Simulation summary

r²SCAN gives the 24 Ga atoms in a-InGaZnO4 at a low density of 4.75 g/cm³ (quenched, defect-free, sample ID 7) (remark: such values missed their lab check; a learned potential made the glass) an overall mean magnitude of the ⁷¹Ga NMR quadrupolar coupling C_Q of 17.0 MHz, an average absolute ⁷¹Ga NQCC (C_Q) across the 18 sites bonded to 4 O atoms of 17.5 MHz and an average absolute ⁷¹Ga NQCC (C_Q) across the 6 sites bonded to 5 O atoms of 15.5 MHz.
transition-state theory on rev-vdW-DF2//r2SCAN+rVV10 gives the reaction O-[C3H9Si]* + Ta(NMe2)5 → O-Ta(NMe2)4* + [C3H9Si]NMe2 (Ta(NMe2)5 = pentakis(dimethylamido)tantalum) at a full inhibitor layer of (dimethylamino)trimethylsilane (bound by SiMe3(NMe2) + H* → SiC3H9* + C2H7N; 2.8 per nm²), less one molecule per cell, on a-SiO2 with an OH site density of 4.1 sites/nm² (1.45 nm² supercell, gas pressure 10 Pa) (remark: not checked against measurements; a higher saddle may lie on the way; one patch of a glass that a learned potential made; the slab has a lower form; with estimated vibrations) a log10 of net reaction events per site per second at 150 °C, disregarding competing reactions of -35.2, a log10 of net reaction events per site per second at 250 °C, disregarding competing reactions of -29.4 and a log10 of net reaction events per site per second at 350 °C, disregarding competing reactions of -25.4.